DFT results

When a freestanding (110)-oriented tetragonal HfO2 (P42/nmc) thin film with a thickness of 6 cation layers (orientation given for a 3.6 × 3.6 × 5.2 Å bulk cell, top and bottom each with 2 × (O exchanged for 2 F) per 26 Å²) is calculated with PBEsol on r2SCAN+rVV10 geometries (remark: not checked against measurements), the energy of the crystal that it was cut from relative to the bulk monoclinic (P21/c) phase is 134.8 meV per cation.